Simulation summary

## InGaZnO4 (amorphous, low density, 5.24 g/cm³), In atom (bonded to 5 O at 2.06 to 2.45 Å), quenched structure 1, no defects
LAK on r2SCAN geometries results
remark: such values missed their lab check, which had only other elements; a learned potential made the glass; the sign means little, as η is near 1
¹¹⁵In NMR quadrupolar coupling parameter C_Q: -229 MHz

## adsorbed CH2C(O)O on Ni(111)
rev-vdW-DF2 results
remark: this method missed its lab check
formation energy relative to CH4(g), H2O(g) and H2(g): 2.53 eV

## gas-phase dissociative ionization e⁻ + HfCl2(NEtMe) → HfCl2⁺ + NEtMe + 2 e⁻
PBE0-D3(BJ)//ωB97X-D3(BJ) results
remark: not checked against measurements
thermochemical reaction threshold ΔE(0 K): 11.48 eV

## alpha-alumina (space group No. 167), C incorporated on the O sublattice, net charge -2 e
DFT-r2SCAN results
remark: such values missed their lab check
ΔEB(O 1s) w.r.t. perfect bulk (initial-state approx., 1 atom, 3.4 Å from defect center): -1.88 eV
ΔEB(O 1s) w.r.t. perfect bulk (initial-state approx., 1 atom, 3.5 Å from defect center): -1.86 eV